First-principles data

Within transition-state theory on HSE06-D3(BJ)//r2SCAN+rVV10, the etch step (*N)2(*NH)Si(CH3) + H2O(g) → (*N)2Si(CH3)(OH)···*NH2 (H2O adding across the Si-N back bond (to *NH)) on β-Si3N4(0001) with 6.0 NH2 and 6.0 NH per nm² (1.50 nm² cell) (remark: r2SCAN+rVV10 missed its lab check on barriers) is found to have a log₁₀[r(1 Torr, 25 °C)/s⁻¹] for reaction from the gas phase (r per free site) of -27.0, a log₁₀[r(1 Torr, 250 °C)/s⁻¹] for reaction from the gas phase (r per free site) of -14.7, a log₁₀[r(1 Torr, 600 °C)/s⁻¹] for reaction from the gas phase (r per free site) of -8.1, a log₁₀[k(25 °C)/s⁻¹] for reaction from the adsorbed complex of -23.6, a log₁₀[k(250 °C)/s⁻¹] for reaction from the adsorbed complex of -8.3 and a log₁₀[k(600 °C)/s⁻¹] for reaction from the adsorbed complex of -0.2.
Within transition-state theory on HSE06-D3(BJ)//r2SCAN+rVV10, the reaction SiH2Cl2(g) → SiHCl2* + H* (dissociative adsorption) at neighbouring atoms of two dimers in one row (bare Ge and bare Ge) on clean Ge(001)-2x1 (cell cross-section 2.56 nm² parallel to the surface) (remark: r2SCAN+rVV10 missed its lab check on barriers) is found to have a log10 of the gas-surface reaction rate in s⁻¹ per free site at a reactant gas pressure of 1 Torr and 300 °C of 1.5, a log10 of the gas-surface reaction rate in s⁻¹ per free site at a reactant gas pressure of 1 Torr and 400 °C of 1.5, a log10 of the gas-surface reaction rate in s⁻¹ per free site at a reactant gas pressure of 1 Torr and 500 °C of 1.4, a lg(k/s⁻¹), adsorbed state → TS, at 300 °C of 6.9, a lg(k/s⁻¹), adsorbed state → TS, at 400 °C of 7.7 and a lg(k/s⁻¹), adsorbed state → TS, at 500 °C of 8.3.
The reaction Si-H* + SiHCl3 → Si-SiHCl2* + HCl (ligand exchange on a hydrogen-ended surface) on Si(100)-(2×1), with one H on each dimer atom (1.18 nm² cell) was studied in transition-state theory on r2SCAN+rVV10 (remark: not checked against measurements), where its log10 of the gas-surface reaction rate in s⁻¹ per free site at a reactant gas pressure of 1 Torr and 100 °C equals -20.6, its log10 of the gas-surface reaction rate in s⁻¹ per free site at a reactant gas pressure of 1 Torr and 200 °C equals -15.9, its log10 of the gas-surface reaction rate in s⁻¹ per free site at a reactant gas pressure of 1 Torr and 300 °C equals -12.8, its log10 of the gas-surface reaction rate in s⁻¹ per free site at a reactant gas pressure of 1 Torr and 400 °C equals -10.5, its lg(k/s⁻¹), adsorbed state → TS, at 100 °C equals -12.5 and its lg(k/s⁻¹), adsorbed state → TS, at 200 °C equals -7.2.
Within transition-state theory on HSE06-D3(BJ)//r2SCAN+rVV10 with a CCSD(T) cluster correction, the reaction Si2H6(g) → SiH3* + SiH3* (dissociative adsorption; SiH3 goes to the As atom and SiH3 to the Si atom) at the two atoms of one dimer (bare Si and bare As) on Si(001)-(2×1) with all other surface sites capped by H (cell cross-section 2.36 nm² parallel to the surface) (remark: r2SCAN+rVV10 missed its lab check on barriers) is found to have a log10 of the gas-surface reaction rate in s⁻¹ per free site at a reactant gas pressure of 1 Torr and 400 °C of 0.4, a log10 of the gas-surface reaction rate in s⁻¹ per free site at a reactant gas pressure of 1 Torr and 600 °C of 0.9, a log10 of the gas-surface reaction rate in s⁻¹ per free site at a reactant gas pressure of 1 Torr and 800 °C of 1.3, a log10 of the gas-surface reaction rate in s⁻¹ per free site at a reactant gas pressure of 1 Torr and 1000 °C of 1.6, a lg(k/s⁻¹), adsorbed state → TS, at 400 °C of 8.0 and a lg(k/s⁻¹), adsorbed state → TS, at 600 °C of 9.0.
The reaction H2O(g) → OH* + H* (dissociative adsorption) at neighbouring atoms of two dimers in one row (bare Ge and bare Ge) on clean Si(001)-2x1 (cell cross-section 2.36 nm² parallel to the surface) was studied in transition-state theory on RPBE//r2SCAN+rVV10 (remark: r2SCAN+rVV10 missed its lab check on barriers; a state with two lone dangling bonds may have a lower, spin-polarized form), where its log10 of the gas-surface reaction rate in s⁻¹ per free site at a reactant gas pressure of 1 Torr and 400 °C equals -2.4, its log10 of the gas-surface reaction rate in s⁻¹ per free site at a reactant gas pressure of 1 Torr and 600 °C equals -1.3, its log10 of the gas-surface reaction rate in s⁻¹ per free site at a reactant gas pressure of 1 Torr and 800 °C equals -0.6 and its log10 of the gas-surface reaction rate in s⁻¹ per free site at a reactant gas pressure of 1 Torr and 1000 °C equals -0.1.
Within transition-state theory on r2SCAN+rVV10, the etch step HF(g) → F (on 2 Cu) + H (on 2 Cu) (HF breaking its H-F bond) on clean Cu(100) surface (simulation cell with a 1.01 nm² cross-section parallel to the surface) (remark: not checked against measurements) is found to have a log10 of the rate of passing over the activation barrier in s⁻¹ per available site, gas reactant at 1 Torr, 25 °C of 1.9, a log10 of the rate of passing over the activation barrier in s⁻¹ per available site, gas reactant at 1 Torr, 250 °C of 2.5, a log10 of the rate of passing over the activation barrier in s⁻¹ per available site, gas reactant at 1 Torr, 600 °C of 2.9, a log10 of the rate coefficient in s⁻¹ for crossing the activation barrier from the adsorbed state, 25 °C of 6.4, a log10 of the rate coefficient in s⁻¹ for crossing the activation barrier from the adsorbed state, 250 °C of 8.5 and a log10 of the rate coefficient in s⁻¹ for crossing the activation barrier from the adsorbed state, 600 °C of 9.7.
Within transition-state theory on r2SCAN+rVV10, the reaction GeH4(g) → GeH3* + H* (dissociative adsorption; GeH3 goes to the C atom and H to the Si atom) at an atom of a step's edge and a top atom bonded to it (bare Si and bare C) on otherwise H-covered 4H-SiC(000-1) with bilayer steps (2.62 nm² cell) (remark: this method missed its lab check on barriers) is found to have a log10 of the gas-surface reaction rate in s⁻¹ per free site at a reactant gas pressure of 1 Torr and 1100 °C of 2.5, a log10 of the gas-surface reaction rate in s⁻¹ per free site at a reactant gas pressure of 1 Torr and 1350 °C of 2.6 and a log10 of the gas-surface reaction rate in s⁻¹ per free site at a reactant gas pressure of 1 Torr and 1600 °C of 2.7.
The reaction Si2H6(g) → SiH3* + SiH3* (dissociative adsorption; SiH3 goes to the In atom and SiH3 to the P atom) at two top atoms that surface each other across a trough (bare In and bare P) on bare InP(110) (calculated in a cell of 1.47 square nanometers) was studied in transition-state theory on rev-vdW-DF2//r2SCAN+rVV10 (remark: r2SCAN+rVV10 missed its lab check on barriers), where its log10 of the pseudo-first-order rate constant (s⁻¹) for reaction of a free site with the gas at 1 Torr and 400 °C equals -1.0, its log10 of the pseudo-first-order rate constant (s⁻¹) for reaction of a free site with the gas at 1 Torr and 550 °C equals -0.5, its log10 of the pseudo-first-order rate constant (s⁻¹) for reaction of a free site with the gas at 1 Torr and 700 °C equals -0.1, its log10(k<sub>f</sub>/s⁻¹) at 400 °C starting from the adsorbed pre-reaction complex equals 5.4, its log10(k<sub>f</sub>/s⁻¹) at 550 °C starting from the adsorbed pre-reaction complex equals 6.5 and its log10(k<sub>f</sub>/s⁻¹) at 700 °C starting from the adsorbed pre-reaction complex equals 7.3.
Within transition-state theory on ωB97M-V//r2SCAN+rVV10, the etch step (*O)2Si(OH)2 + HCl(g) → (*O)2SiCl(OH) + H2O(g) (HCl replacing OH) on amorphous SiO<sub>2</sub> slab with an areal density of 4.1 OH per nm² (initial Si site coordination: 4 O at 1.60/1.63/1.64/1.64 Å, A<sub>cell</sub> = 1.45 nm²) (remark: r2SCAN+rVV10 missed its lab check on barriers; one patch of a glass that a learned potential made; one site of one small amorphous model; the surface is metastable, as it has a lower form) is found to have a log10 of the rate of passing over the activation barrier in s⁻¹ per available site, gas reactant at 1 Torr, 25 °C of -8.3, a log10 of the rate of passing over the activation barrier in s⁻¹ per available site, gas reactant at 1 Torr, 250 °C of -3.7, a log10 of the rate of passing over the activation barrier in s⁻¹ per available site, gas reactant at 1 Torr, 600 °C of -1.2, a log10 of the rate coefficient in s⁻¹ for crossing the activation barrier from the adsorbed state, 25 °C of -3.0, a log10 of the rate coefficient in s⁻¹ for crossing the activation barrier from the adsorbed state, 250 °C of 3.4 and a log10 of the rate coefficient in s⁻¹ for crossing the activation barrier from the adsorbed state, 600 °C of 6.8.
Within transition-state theory on RPBE//r2SCAN+rVV10, the etch step HF(g) → F (on 3 Co) + H (on 3 Co) (HF breaking its H-F bond) on clean Co(0001) surface (simulation cell with a 0.84 nm² cross-section parallel to the surface) (remark: not checked against measurements) is found to have a log10 of the rate of passing over the activation barrier in s⁻¹ per available site, gas reactant at 1 Torr, 25 °C of -6.2, a log10 of the rate of passing over the activation barrier in s⁻¹ per available site, gas reactant at 1 Torr, 250 °C of -2.0 and a log10 of the rate of passing over the activation barrier in s⁻¹ per available site, gas reactant at 1 Torr, 600 °C of 0.4.
Within transition-state theory on r2SCAN+rVV10, the reaction SiH3CH3(g) → SiH2CH3* + H* (dissociative adsorption) at the two atoms of one dimer (bare Si and bare Si) on clean (2×1)-reconstructed Si<sub>0.75</sub>Ge<sub>0.25</sub>(001) (cell cross-section 2.41 nm² parallel to the surface) (remark: this method missed its lab check on barriers; one random arrangement of the alloy) is found to have a log10 of the gas-surface reaction rate in s⁻¹ per free site at a reactant gas pressure of 1 Torr and 400 °C of 3.5, a log10 of the gas-surface reaction rate in s⁻¹ per free site at a reactant gas pressure of 1 Torr and 600 °C of 3.2, a log10 of the gas-surface reaction rate in s⁻¹ per free site at a reactant gas pressure of 1 Torr and 800 °C of 3.0, a log10 of the gas-surface reaction rate in s⁻¹ per free site at a reactant gas pressure of 1 Torr and 1000 °C of 2.9, a lg(k/s⁻¹), adsorbed state → TS, at 400 °C of 9.4 and a lg(k/s⁻¹), adsorbed state → TS, at 600 °C of 10.0.
The reaction SiH4(g) → SiH3* + H* (dissociative adsorption; SiH3 goes to the As atom and H to the Ga atom) at two top atoms that surface each other across a trough (bare Ga and bare As) on clean GaAs (110) (cell cross-section 1.35 nm² parallel to the surface) was studied in transition-state theory on rev-vdW-DF2//r2SCAN+rVV10 (remark: r2SCAN+rVV10 missed its lab check on barriers), where its log10 of the gas-surface reaction rate in s⁻¹ per free site at a reactant gas pressure of 1 Torr and 400 °C equals -1.1, its log10 of the gas-surface reaction rate in s⁻¹ per free site at a reactant gas pressure of 1 Torr and 550 °C equals -0.5, its log10 of the gas-surface reaction rate in s⁻¹ per free site at a reactant gas pressure of 1 Torr and 700 °C equals -0.1, its lg(k/s⁻¹), adsorbed state → TS, at 400 °C equals 6.4 and its lg(k/s⁻¹), adsorbed state → TS, at 550 °C equals 7.2.